Simulation summary

WMo3Se8 (P-6m2); PBE+D3(BJ); lattice parameter a: 3.278 Å; lattice parameter c: 25.49 Å
InGa4P3As2 (Cm); PBEsol; lattice parameter a: 13.16 Å; lattice constant b: 3.957 Å; lattice parameter c: 9.724 Å; ρ: 4.793 g/cm3; average distance from each atom to its closest neighbor: 2.398 Å; conventional-cell β: 119.4 degrees
Ag (Cmcm); PBE; lattice parameter a: 2.935 Å; lattice constant b: 5.057 Å; lattice parameter c: 4.812 Å; ρ: 10.03 g/cm3; average distance from each atom to its closest neighbor: 2.923 Å; average bond length from Ag to its 12 closest atoms: 2.934 Å; vs experiment: Ag (cubic, Fm-3m): density 10.49 g/cm³
GeSb2S2Te2 (R3m); rev-vdW-DF2; lattice parameter a: 4.092 Å; lattice parameter c: 39.07 Å; ρ: 5.589 g/cm3; average distance from each atom to its closest neighbor: 2.803 Å; mean interlayer spacing ⟨d⟩: 13.02 Å